crystal	space group	system	theory	remark	result	experiment
F7In2Tl	Immm	(101)-oriented surface	r2SCAN+rVV10	-	valence band maximum below the vacuum level 8.13 eV	-
Cs2HfMg3Se6	P2_1/c	-	HSE06	-	calculated bandgap 2.70 eV	-
GaGe5NaNi34Zn23	Cmmm	(001)-oriented surface	RPBE	on the NaNi6Ge side of (001), nearest to Ni	RPBE energy barrier for dissociative chemisorption of CO2(g) 0.17 eV	-
SiC	P3m1	-	r2SCAN	-	high-frequency dielectric constant ε∞ (r2SCAN) 6.95	SiC (α): electronic permittivity = 6.7 (from n squared)
Zr2RuPd2Pb2	I4/mmm	-	r2SCAN	-	crystallographic density Dx 10.35 g/cm³; decomposition energy ΔEd (compound minus competing phases) 87 meV atom⁻¹; cohesion energy 5.00 eV atom⁻¹; electronic DOS g(EF) 0.44 per eV per atom	-
C2Hf8KN8	P2/m	NSP calculation	r2SCAN	-	mean atomic volume 14.1 A^3/atom	-
CaSm2Ga2O7	Cc	-	r2SCAN	-	mean atomic volume 12.0 A^3/atom	-
O4TaV	P2_12_12	-	r2SCAN+rVV10	-	net magnetic moment μ 0.00 μ_B/atom	-
thallium bismuth sulfide	R-3m	-	HSE06	-	calculated bandgap 0.84 eV	band gap = 0.4 eV
BeN2O4W	P6_3mc	-	r2SCAN+rVV10	-	ΔEf -1.89 eV atom⁻¹	-
Al2Ni7Pd	P4/m	neutral vacant aluminum site	r2SCAN	-	M_tot(with vacancy) − M_tot(pristine) 1.56 μB	-
PbSb	Cmcm	-	HSE06	-	calculated bandgap 0.00 eV	PbSb (phase not stated): band gap = 0 eV (a metal, no gap)
Ga4TmZr	Imm2	(011)-oriented surface	r2SCAN	-	γ_surf 1.27 J/m^2	-
SiZnZr	Pnma	(112)-oriented surface	r2SCAN	-	γ_surf 1.55 J/m^2	-
AlMgRh	Imm2	-	PBEsol	-	shear modulus 59 GPa; Young modulus 148 GPa	-
orthorhombic lutetium molybdate	-	-	r2SCAN	-	shear modulus 19 GPa; Young modulus 48 GPa	-